According to DD-PBE0 on HSE06 geometries, Mn on Ga's site in wurtzite GaN (P63mc) (charge 0, spin 2, about C3v symmetry, nucleus: Ga with 4 N at 1.94 to 1.95 Å, 4.5 Å from the atom with the most spin, mean of 3 alike) has a CQ(⁶⁹Ga) of 1.73 MHz and a net spin within the atom's Voronoi cell of 0.000 electrons.